First-principles data

amorphous InGaZnO4 (cooled at 3 K/ps), O atom (neighbours Zn at 1.94 Å (which has 4 O), In at 2.07 Å (6 O), In at 2.10 Å (6 O)), defect-free, quenched sample 3, 1 eV broadening, energy scale calibrated to ZnO's measured peak; r2SCAN with a full core hole (remark: not checked against measurements; a learned potential made the glass); peak absorption cross section at the oxygen K edge (1st peak out of 4): 0.90 Mb; peak absorption cross section at the oxygen K edge (2nd peak out of 4): 0.88 Mb; O K-edge NEXAFS cross section at the 3rd of 4 maxima: 0.64 Mb; σ_abs at the 4th of 4 O K-edge maxima: 0.36 Mb